Compound, System, Theory, "Mean QTAIM (Bader) atomic charge in the starting surface, surface N subsequently bonded to 1 added H [e]", Post-modification mean Bader charge of surface N bound to 1 added H [e], "Initial mean bond distance to back-bonded Ga neighbours, intact bonds, for surface N that takes up 1 added H [Å]", Final mean length of surviving N–Ga back bonds at surface N coordinated by 1 added H [Å]
GaN(10-10) (initially clean) + 4.1 HBr(ads) per nm², in-plane supercell area: 0.99 nm2, r²SCAN+rVV10, -1.59, -1.51, 1.858, 1.937